Simulation summary

Ce1 O1 Sb1 Zn1 (P4/nmm, no. 129) was studied in DFT (r2SCAN), where its volume per atom equals 21.0 Å³ per atom. Within r²SCAN+rVV10, Bi1 Se4 Y6 (Cmcm, no. 63) is found to have a volume per atom of 25.5 Å³ per atom.